Simulation summary

PBE run on Sn3PbS2Se2, sheet, -1.5% biaxial strain in its plane (remark: doubtful) finished: ionization energy = 4.2 eV
HSE06@PBE run on CaCl2, nanosheet, +1.5% in-plane uniaxial strain perpendicular to the shortest lattice vector finished: ionization energy = 9.2 eV
PBEsol run on Mg2SnBr6, nanosheet, under an in-plane biaxial strain of -1.6% finished: ionization energy = 6.1 eV
PBEsol run on GeBiSbS4, sheet, +2% biaxial strain in its plane (remark: doubtful) finished: ionization energy = 5.9 eV
LDA run on ordered W0.5Mo0.5O3, nanosheet, under an in-plane biaxial strain of +1.5% (remark: doubtful) finished: ionization energy = 8.4 eV
HSE06@PBE run on ordered GaTe0.5Se0.5, nanosheet, +2% in-plane uniaxial strain perpendicular to the shortest lattice vector (remark: doubtful) finished: ionization energy = 5.9 eV
LDA run on PbO, nanosheet finished: ionization energy = 5.0 eV
LDA run on AgBiPCl, nanosheet, under an in-plane biaxial strain of +2% (remark: doubtful) finished: ionization energy = 4.2 eV
PBE run on ordered MgI1.25Br0.75, nanosheet, under an in-plane biaxial strain of +3% finished: ionization energy = 6.7 eV
LDA run on MoTeSe, nanosheet finished: ionization energy = 5.3 eV
HSE06 run on ordered TiSe1.5S0.5, nanosheet, under an in-plane biaxial strain of +1.5% finished: ionization energy = 6.9 eV
LDA run on BaSb2Te4, nanosheet finished: ionization energy = 5.5 eV